Calculated properties

PBE predicts that LiAg3I4 (C2/m) has a mass density of 5.994 g/cm³, an average nearest-neighbor distance of 3.056 Å, a unit-cell edge length a of 14.39 Å, a lattice constant b of 4.351 Å, a cell parameter along the c axis of 7.529 Å and a conventional unit-cell parameter β of 99.93 degrees.